{"formula": "Ir", "sg": "Fm-3m", "case": "self-supporting film (orientation (100), thickness 1.16 nm), thickness: 6 atomic layers, top-side adsorbate: ordered H at 6.7 atoms/nm², temperature: 300 K, transport direction: [011]", "xc": "PBEsol on rescaled r2SCAN geometries", "remark": "not checked against measurements", "ballistic conductance per unit width for a Fermi level shift of -0.2 eV [G₀/nm]": 21.4, "ballistic conductance per unit width for a Fermi level shift of -0.1 eV [G₀/nm]": 20.0, "ballistic conductance per unit width for a Fermi level shift of +0.1 eV [G₀/nm]": 19.4, "ballistic conductance per unit width for a Fermi level shift of +0.2 eV [G₀/nm]": 20.2}
{"formula": "molybdenum silicide (MoSi2)", "sg": "I4/mmm", "case": "self-supporting film (orientation (001), thickness 0.78 nm), 6-atomic-layer slab, both surfaces Si-terminated, unrelaxed spacing of 1.29 Å to the subsurface Mo layer, ordered Cl adlayer (9.7 atoms/nm²) on the top surface, T = 300 K, transport along [110]", "xc": "r²SCAN", "remark": "not checked against measurements; the adsorbed atoms are so close that they probably repel and overlap", "width-normalized ballistic conductance [G₀/nm]": 5.15, "conductance per unit cross-section in the ballistic limit [×10¹⁵ S/m²]": 0.511, "(G_bal/A)/(G_bal/A)_bulk": 4.54, "ratio of electrical conductivity to that of the bulk for a common constant relaxation time": 3.19}
{"formula": "MoP", "sg": "P-6m2", "case": "free-standing 1.11 nm thick (0001) film, 7 atomic layers, both faces Mo-terminated, with 5.5 H atoms/nm² adsorbed in an ordered layer on the top face, 300 K, current along [1-100]", "xc": "PBEsol + non-self-consistent spin-orbit coupling on rescaled r2SCAN geometries", "remark": "not checked against measurements", "ballistic conductance per unit width for a Fermi level shift of -0.2 eV [G₀/nm]": 9.92, "ballistic conductance per unit width for a Fermi level shift of -0.1 eV [G₀/nm]": 10.2, "ballistic conductance per unit width for a Fermi level shift of +0.1 eV [G₀/nm]": 8.98, "ballistic conductance per unit width for a Fermi level shift of +0.2 eV [G₀/nm]": 8.38}
{"formula": "Rh", "sg": "Fm-3m", "case": "self-supporting film (orientation (100), thickness 0.76 nm), thickness: 4 atomic layers, top-side adsorbate: ordered O at 6.9 atoms/nm², temperature: 300 K, transport direction: [001]", "xc": "r²SCAN", "remark": "not checked against measurements", "ballistic conductance per unit width for a Fermi level shift of -0.2 eV [G₀/nm]": 14.3, "ballistic conductance per unit width for a Fermi level shift of -0.1 eV [G₀/nm]": 13.4, "ballistic conductance per unit width for a Fermi level shift of +0.1 eV [G₀/nm]": 15.1, "ballistic conductance per unit width for a Fermi level shift of +0.2 eV [G₀/nm]": 13.3}
{"formula": "cobalt silicide (CoSi2)", "sg": "Fm-3m", "case": "self-supporting film (orientation (100), thickness 1.77 nm), 13 atomic layers thick, Si-terminated top and bottom, current in the [001] direction at 300 K", "xc": "RPBE on rescaled r2SCAN geometries", "remark": "not checked against measurements", "ballistic conductance per unit width for a Fermi level shift of -0.2 eV [G₀/nm]": 19.6, "ballistic conductance per unit width for a Fermi level shift of -0.1 eV [G₀/nm]": 19.6, "ballistic conductance per unit width for a Fermi level shift of +0.1 eV [G₀/nm]": 17.9, "ballistic conductance per unit width for a Fermi level shift of +0.2 eV [G₀/nm]": 16.6}
{"formula": "Ru", "sg": "P63/mmc", "case": "free-standing 0.68 nm thick (11-20) film, 5 atomic layers, 300 K, current along [1-100]", "xc": "RPBE on rescaled r2SCAN geometries", "remark": "not checked against measurements; functionals differ widely on its moments", "width-normalized ballistic conductance [G₀/nm]": 7.88, "conductance per unit cross-section in the ballistic limit [×10¹⁵ S/m²]": 0.893, "(G_bal/A)/(G_bal/A)_bulk": 0.646, "ratio of electrical conductivity to that of the bulk for a common constant relaxation time": 0.251, "relative contribution of the majority spin channel to the total ballistic conductance [%]": 48}
{"formula": "Ni-Al compound NiAl", "sg": "Pm-3m", "case": "self-supporting film (orientation (111), thickness 0.74 nm), 9-atomic-layer slab, Al termination on both surfaces, ordered O overlayer adsorbed on the upper one at a coverage of 7.1 atoms/nm², 300 K, current ∥ [10-1]", "xc": "PBEsol on rescaled r2SCAN geometries", "remark": "not checked against measurements", "ballistic conductance per unit width for a Fermi level shift of -0.2 eV [G₀/nm]": 5.57, "ballistic conductance per unit width for a Fermi level shift of -0.1 eV [G₀/nm]": 4.72, "ballistic conductance per unit width for a Fermi level shift of +0.1 eV [G₀/nm]": 6.50, "ballistic conductance per unit width for a Fermi level shift of +0.2 eV [G₀/nm]": 6.49}
{"formula": "Ru-Al compound RuAl", "sg": "Pm-3m", "case": "self-supporting film (orientation (110), thickness 1.9 nm), thickness: 9 atomic layers, top-side adsorbate: ordered F at 7.9 atoms/nm², temperature: 300 K, transport direction: [001]", "xc": "r²SCAN", "remark": "not checked against measurements", "ballistic conductance per unit width for a Fermi level shift of -0.2 eV [G₀/nm]": 28.7, "ballistic conductance per unit width for a Fermi level shift of -0.1 eV [G₀/nm]": 28.0, "ballistic conductance per unit width for a Fermi level shift of +0.1 eV [G₀/nm]": 26.7, "ballistic conductance per unit width for a Fermi level shift of +0.2 eV [G₀/nm]": 23.6}
{"formula": "Ag", "sg": "Fm-3m", "case": "self-supporting film (orientation (100), thickness 1.23 nm), 6 monolayers, 300 K, transport along [011]", "xc": "PBEsol + non-self-consistent spin-orbit coupling on rescaled r2SCAN geometries", "remark": "not checked against measurements", "ballistic conductance per unit width for a Fermi level shift of -0.2 eV [G₀/nm]": 13.5, "ballistic conductance per unit width for a Fermi level shift of -0.1 eV [G₀/nm]": 13.6, "ballistic conductance per unit width for a Fermi level shift of +0.1 eV [G₀/nm]": 14.2, "ballistic conductance per unit width for a Fermi level shift of +0.2 eV [G₀/nm]": 14.5}
{"formula": "Cu", "sg": "Fm-3m", "case": "free-standing 1.86 nm thick (111) film, 9 atomic layers, with 9 F atoms/nm² adsorbed in an ordered layer on the top face, 300 K, current along [10-1]", "xc": "RPBE on rescaled r2SCAN geometries", "remark": "not checked against measurements", "ballistic conductance per unit width for a Fermi level shift of -0.2 eV [G₀/nm]": 20.5, "ballistic conductance per unit width for a Fermi level shift of -0.1 eV [G₀/nm]": 21.2, "ballistic conductance per unit width for a Fermi level shift of +0.1 eV [G₀/nm]": 19.8, "ballistic conductance per unit width for a Fermi level shift of +0.2 eV [G₀/nm]": 20.3}
{"formula": "titanium nitride (TiN)", "sg": "Fm-3m", "case": "self-supporting film (orientation (100), thickness 0.64 nm), thickness: 3 atomic layers, top-side adsorbate: ordered O at 5.6 atoms/nm², temperature: 300 K, transport direction: [001]", "xc": "RPBE on rescaled r2SCAN geometries", "remark": "not checked against measurements; partly reconstructed from the ideal cut", "width-normalized ballistic conductance [G₀/nm]": 5.85, "conductance per unit cross-section in the ballistic limit [×10¹⁵ S/m²]": 0.707, "(G_bal/A)/(G_bal/A)_bulk": 0.643, "ratio of electrical conductivity to that of the bulk for a common constant relaxation time": 0.501, "G_bal/G_bal,clean along the same crystal direction": 0.670}
{"formula": "W", "sg": "Im-3m", "case": "free-standing 2.92 nm thick (110) film, 13 atomic layers, 300 K, current along [1-1-1]", "xc": "r²SCAN", "remark": "not checked against measurements", "ballistic conductance per unit width for a Fermi level shift of -0.2 eV [G₀/nm]": 32.0, "ballistic conductance per unit width for a Fermi level shift of -0.1 eV [G₀/nm]": 32.7, "ballistic conductance per unit width for a Fermi level shift of +0.1 eV [G₀/nm]": 37.3, "ballistic conductance per unit width for a Fermi level shift of +0.2 eV [G₀/nm]": 40.8}